Computed values

r²SCAN gives a-SiO$_{2}$/(Al,Be)O$_{x}$/a-HfO$_{2}$ (Al:Be = 50:50 in the interlayer) (remark: a learned potential made the glass) a gate threshold voltage shift of 0.257 V, a Δt (thickness added to the stack) of 1.53 angstrom and a formation energy per cation from the crystalline oxide of 0.467 eV.